r²SCAN+rVV10 gives La8Bi4AsTe3 (R-3m) a permittivity at 633 nm (ε1) of 9.6 and a permittivity at 633 nm (ε2) of 7.0.

r²SCAN predicts that BaAu (Cmcm) has a permittivity at 633 nm (ε1) of -4.2 and a permittivity at 633 nm (ε2) of 6.2.